DFT results

Calculations on ordered Si2.5Ge1.5C(1 0 0) (Imm2) (3.5 Å thick film) with PBEsol yield an ionization potential (IP) of 5.09 eV. Calculations on Zn substituting for Al (site 3 of 5) in NiCuAl5 (R3m) (1 in 20) with PBE (remark: doubtful: it includes the strain energy of another functional's geometry) yield a substitution energy E_sub of 0.14 eV. With PBE, we obtain for C1 Si6 Sn1 (R3m) a cell parameter a of 7.521 Å, a cell parameter along the c axis of 9.342 Å, a density ρ of 3.257 g/cm3, an average nearest-neighbor distance of 2.178 Å and an average nearest-neighbor distance around Sn (CN = 4) of 2.460 Å. Calculations on Ga1 Lu1 O3 (R3c) with PBEsol yield a volume per atom of 11.3 Å^3/atom. Calculations on Ge1 Hf1 V1(0 0 1) (I4/mmm) (7.2 Å thick film) with PBE yield an E_surf of 1.81 J m-2. With r2SCAN, we obtain for S1 Se1 Sn1(1 1 0) (Imma) (10.8 Å thick film) an E_surf of 0.33 J m-2. Calculations on Pb3 S1 Te2(1 0 0) (I4/mmm) (4.5 Å thick film) with PBE yield an ionization potential (IP) of 4.70 eV. With MS2, we obtain for a 2D form of ordered In0.75Ga0.25S (remark: doubtful: the cell and its end members may not have kept one structure) a mixing energy relative to isostructural InS and GaS sheets of 14.91 meV per atom. With PBE, we obtain for v_S⁰ (site 1 of 6) in Cd3 Mg1 S6 Zn2 (P3m1) (supercell of 36 atoms) an average outward displacement of the defect's nearest neighbors of 0.030 Å and a maximum host-atom displacement Δr_max of 0.775 Å. With PBE, we obtain for H1 Mo1 P1(11-20) (P-6m2) (9.1 Å thick film) a density of states within about 0.2 eV of the Fermi energy of 0.403 states/eV per atom. With PBEsol, we obtain for Br_Te in Li1 Sb1 Te2 (P-42_1m) (substitution level 1/16) a cell parameter a of 7.361 Å, a cell parameter along the c axis of 4.304 Å, an average bond length at the dopant site (5 nearest neighbors) of 2.983 Å and a relative change in mean atomic volume of 0.232 %. With PW91, we obtain for v_Ge⁰ in diamond-cubic Ge (supercell of 54 atoms) (remark: doubtful) a density of states within about 0.4 eV of the Fermi energy of 0.140 states/eV per atom. Calculations on v_Nb⁰ (site 2 of 2) in La1 Nb2 O8 Y1 (C2) (relative to the pure elements, supercell of 24 atoms) with r2SCAN yield a formation energy of 17.49 eV. With optB86b-vdW, we obtain for Ag1 Sn2(1 1 1) (Fm-3m) (3.9 Å thick film) a work function Φ of 4.35 eV. With PBEsol, we obtain for Zn_Cu in lautite (CuAsS) (25% Zn doping) a density of states within about 0.4 eV of the Fermi energy of 0.132 states/eV per atom. With PBE, we obtain for Ge5 Sn1 (P3m1) a volume per atom of 26.0 Å^3/atom. Calculations on beta-Ga2Se3(0 1 0) (Cc) (5.8 Å thick film) with PBE0@PBE yield a theoretical energy gap of 2.99 eV. Experimentally, bulk Ga2Se3 (β, Cc) has a band gap of 2.04 eV (77 K, indirect, electroabsorption). With PBE, we obtain for ordered Ga0.5Al0.5N(11-20) (P3m1) (6.3 Å thick film) an average nearest-neighbor distance of 1.853 Å, a vertical distance between the film's topmost and bottommost nuclei of 4.867 Å and a smallest interatomic separation of 1.803 Å. Calculations on B_As⁰ in boron subarsenide (B6As) (As-rich case, periodic cell with 28 atoms) with r2SCAN+D3(BJ) (remark: doubtful: it includes the strain energy of another functional's geometry) yield a formation energy of 4.57 eV. Calculations on P_Te in Mo1 Se3 Te1 W1 (P3m1) (substitution level 1/4) with PBE (remark: doubtful: it includes the strain energy of another functional's geometry) yield a substitution energy E_sub of 0.20 eV. Calculations on Se_i⁰ in ordered ZnSe0.5Te0.5 (R3m) (in-plane biaxial strain of +0.5%, (0001) orientation (pseudocubic {111}), 28-atom simulation cell, elemental phases as reference) with r2SCAN (remark: doubtful: it includes the strain energy of another functional's geometry) yield a formation energy of 1.86 eV. Calculations on H_i⁰ in tetragonal KHF2 (relative to the pure elements, supercell of 32 atoms) with BLYP (remark: doubtful: the cell's symmetry or starting geometry may have kept it from a lower structure) yield a formation energy of 4.18 eV. Calculations on tetragonal InTe(1 0 1) (I4/mcm) (8.3 Å thick film) with PBE yield an electron affinity of 3.93 eV. With LDA, we obtain for Bi1 Ge2 Sb1 Te5(0 1 0) (Cm) (6.1 Å thick film) an ionization potential (IP) of 4.84 eV. Calculations on Au3 Cs1 S2 (P-3m1) with LDA yield an electron effective mass of 0.38 m₀. Calculations on As1 Cs1 F6(11-20) (R-3) (7.4 Å thick film) with LDA yield an E_surf of 0.14 J m-2. Calculations on VNbCN (P3m1) with PBEsol yield a C13 of 133.7 GPa, a C33 of 804.0 GPa and a C44 of 146.7 GPa. Calculations on Al1 Hf11 N16 (P-4m2) with PBEsol yield a largest on-site spin moment of 0.061 Bohr magnetons. Calculations on a 2D form of ordered Hf0.5Zr0.5S2 (C2/m) (2 layers thick) with r2SCAN+D3(BJ) yield an average nearest-neighbor distance of 2.541 Å, a geometric thickness (center to center of the outermost atoms) of 8.765 Å and a mean spacing of neighbouring layers of 5.883 Å. With r2SCAN, we obtain for Ca1 Li2 O4 Si1(1 0 0) (I-42m) (5.0 Å thick film) an electron affinity of 2.82 eV. Calculations on ZrO2 (P42/nmc) with r2SCAN yield a theoretical energy gap of 4.58 eV. Measurements on it find a band gap of 5.8 eV (tetragonal). Calculations on C40 WSi2(0001) (4.4 Å thick film) with PBE yield a work function Φ of 4.35 eV. As measured, WSi2 (I4/mmm) has a work function of 4.62 eV.